First-principles data

Within DFT-HSE06, a C atom (bonded to 3 C at 1.56 to 1.57 Å; 0.5 Å from the defect's centre; 6.5 Å into the 4H-SiC from the interface) at a Si vacancy (charge +1; spin moment 1 μB; 6.8 Å into the 4H-SiC from the interface) in a stack of SiO<sub>2</sub>/4H-SiC(11-20) interface (remark: one small model of the interface; atoms move off their sites) is found to have an intrinsic-atomic-orbital (IAO) charge of C (ground state) of -0.04 e.